## ZrIn2Ga (space group I4/mmm), (100) surface, 8.2 Å film
HSE results
remark: doubtful: it includes the strain energy of another functional's geometry
surface energy: 1.39 J/m²

## CaInBr3 (space group Cmcm), (110) surface, 8.0 Å film
PET-OMat-S (machine-learned potential) results
surface energy: 0.17 J/m²